Simulation summary

CaBi2 (space group Cmcm), (001) surface, 6.8 Å film
functional: r²SCAN
density of states N(E) averaged over approximately EF ± 0.2 eV: 0.935 states/eV per atom

CaF2-type cobalt disilicide, (110) surface plane, 5.6 Å slab
functional: PBE
density of states N(E) averaged over approximately EF ± 0.2 eV: 0.492 states/eV per atom